DFT results

crystal	symmetry	system	functional	minimum optical phonon frequency ω_min at the Γ point (imaginary modes negative) [cm^-1]
tetragonal SSiZr	P4/nmm	(110) in-plane biaxial strain of -2%	r2SCAN	135.2